Simulation summary

[LAK on r2SCAN geometries] amorphous InGaZnO4 of low density (4.75 g/cm³), Zn atom (bonded to 4 O and 1 H; to 5 O without the defect; 2.08 Å from the defect) at an O vacancy holding one H (charge -1; as H on metal; the missing O was bonded to 2 In, 1 Ga and 1 Zn; nearest metals Zn at 2.1 Å, Ga at 2.2 Å, In at 2.6 Å, Ga at 3.2 Å and In at 3.2 Å) (remark: such values missed their lab check; a learned potential made the glass; it may ionize in a larger cell; metals trap two of the electrons, and in HSE06 such forms are almost never as stable as charge +1; includes a lasting rearrangement of the glass): quadrupole coupling C_Q of ⁶⁷Zn = 17.9 MHz